Compound & System & Method & Remark & Fermi contact hyperfine parameter a of ¹¹⁵In [MHz] & ¹¹⁵In anisotropic HF coupling A$_{aniso}$ (A∥ = A$_{iso}$ + 2A_aniso) [MHz] \\
\hline
indium phosphide InP & H interstitial complexed with an In monovacancy, charge -1, spin 1/2, about Cs symmetry, nucleus: In with 4 P at 2.53 to 2.59 Å, 6.41 Å from the atom with the most spin, mean of 2 alike & HSE06 & the isotropic part lacks core polarization & 31.6 & 3.39 \\